[RPBE on rescaled rev-vdW-DF2 geometries] subsurface N_i in ScSi(010) (Sc termination), axes c < a < b, the most weakly bound atom of an adsorbed layer of 5.2 N atoms/nm² (3 per cell), with the others left on the surface, most stable site 2.15 to 4.3 Å deep (remark: the same calculation in rev-vdW-DF2 missed its lab check on pure metals): ΔE vs. N(ads) = -0.01 eV